NaAcFeH$_{6}$ (space group P3m1, trigonal); DFT-HSE06; volume: 10.4 Å3/atom
HgAl$_{2}$Te$_{4}$ (space group P$\bar{4}$2m, tetragonal); DFT-PBEsol; volume: 31.7 Å3/atom
Ba$_{2}$CuAgSb$_{2}$ (space group P$\bar{6}$m2, hexagonal); PET-MAD-S 1.6 (machine-learned potential); formation energy from the elements: -0.89 eV atom⁻¹
Ta$_{2}$V$_{2}$Si$_{4}$As$_{3}$P (space group I4mm, tetragonal); DFT-r2SCAN; c$_{33}$: 365.6 GPa; c$_{44}$: 81.44 GPa; ν$_{VRH}$: 0.231; v$_{L}$ (polycrystal): 6.364 km/s; transverse acoustic velocity v$_{T}$ in polycrystalline form: 3.764 km/s; Debye temperature from elastic constants: 504.0 K
Fe$_{3}$Pd$_{3}$Ni$_{2}$ (space group Pmmm, orthorhombic); SevenNet-0 (machine-learned potential); Hill shear modulus: 34.25 GPa; isotropic Young's modulus in the Voigt–Reuss–Hill (VRH) scheme: 93.59 GPa; ν$_{VRH}$: 0.366; v$_{L}$ (polycrystal): 4.101 km/s; transverse acoustic velocity v$_{T}$ in polycrystalline form: 1.885 km/s; Debye temperature from elastic constants: 268.9 K
SrTa$_{2}$Sb$_{2}$O$_{11}$ (space group Cm, monoclinic); DFT-PBEsol; formation energy from the elements: -2.21 eV atom⁻¹
V8W (space group I4/mmm); HSEsol; DOS within ~0.2 eV of E$_{F}$: 1.037 states/eV per atom
Heusler YPd$_{2}$Sb; PBEsol+SOC; DOS within ~0.2 eV of E$_{F}$: 0.309 states/eV per atom; ⟨v$_{F}$⟩: 5.510 10⁵ m/s